Within r2SCAN, potassium tetraperoxoniobate(V) (I-42m) is found to have a net moment of 0.0 μB/atom.
Within r2SCAN, intermetallic Ag2Zn7 (Cmcm) is found to have a net moment of 0.0 μB/atom.
ordered Ga0.5Al1.5O3 (R-3) was studied in r²SCAN+rVV10, where its net moment equals 0.0 μB/atom.
Within r2SCAN, the zirconium niobium carbide ZrNbC (Pnma) is found to have a net moment of 0.0 μB/atom.
BaSi(PO4)2 (C2/m) was studied in r2SCAN, where its net moment equals 0.0 μB/atom.
the scandium rhodium boride ScRh3B (Pm-3m) was studied in r2SCAN, where its net moment equals 0.1 μB/atom.
Sc2SbS (R-3m) was studied in r²SCAN+rVV10, where its net moment equals 0.0 μB/atom.
Within r²SCAN+U, elpasolite Rb2NaFeF6 is found to have a net moment of 0.0 μB/atom.
Within r²SCAN+D4, lithium tellurite (C2/c) is found to have a net moment of 0.0 μB/atom.
brownmillerite C2A was studied in r2SCAN, where its net moment equals 0.0 μB/atom.
Within r2SCAN, the yttrium nickel silicide YNi27Si26 (Pm-3m) is found to have a net moment of 0.0 μB/atom.
the samarium ruthenium germanide Sm2Ru3Ge5 (P4/mnc) was studied in r2SCAN (remark: 4f moments left out), where its net moment equals 0.0 μB/atom.
the rubidium neodymium tungsten oxide RbNdW2O8 (C2/c) was studied in r2SCAN (remark: 4f moments left out), where its net moment equals 0.0 μB/atom.
Within HSE06, Hg2SnSiP4 (I-4) is found to have a net moment of 0.0 μB/atom.
Mg8HgCd15Se16S8 (P1) was studied in HSEsol, where its net moment equals 0.0 μB/atom.
Within r2SCAN, TlV3O8 (P21/m) is found to have a net moment of 0.0 μB/atom.
the sodium strontium niobium oxide NaSr3NbO6 (R-3c) was studied in r2SCAN, where its net moment equals 0.0 μB/atom.
Within r²SCAN+U, the titanium tin oxide TiSn2O6 (P42/mnm) is found to have a net moment of 0.0 μB/atom.
Ca16Ge15O46(CO2) (P-1) was studied in r²SCANh, where its net moment equals 0.0 μB/atom.
Within r2SCAN, C4N6 (Cmce) is found to have a net moment of 0.0 μB/atom.
Within r2SCAN, SrAl2Sb2O7 (R32) is found to have a net moment of 0.0 μB/atom.
the dysprosium ruthenium phosphide DyRu2P2 (I4/mmm) was studied in r2SCAN (remark: 4f moments left out), where its net moment equals 0.0 μB/atom.
Sr3Mg8V(PO4)8 (P-3) was studied in PBE0 (remark: the magnetic order is undecided), where its net moment equals 0.1 μB/atom.
Within HSE06, the calcium lead selenide Ca3PbSe4 (R-3m) is found to have a net moment of 0.0 μB/atom.
the bismuth hafnium nitride BiHf15N8 (Imm2) was studied in r2SCAN, where its net moment equals 0.0 μB/atom.
Within r2SCAN, Y4Ti3GeO14 (R-3m) is found to have a net moment of 0.0 μB/atom.
ZnReB4C16N16 (P-3m1) was studied in r²SCAN+rVV10 (remark: the magnetic order is undecided), where its net moment equals 0.0 μB/atom.
the platinum germanide PtGe3 (Cmce) was studied in r2SCAN, where its net moment equals 0.0 μB/atom.
Y4BeBr5 (C2/m) was studied in r²SCAN+rVV10, where its net moment equals 0.0 μB/atom.
Y2O2(TeO3) (P21/c) was studied in r2SCAN, where its net moment equals 0.0 μB/atom.
Within r²SCAN0, beta-magnesium molybdate is found to have a net moment of 0.0 μB/atom.
Within r²SCAN+rVV10, Bi4GeSe7 (P-3m1) is found to have a net moment of 0.0 μB/atom.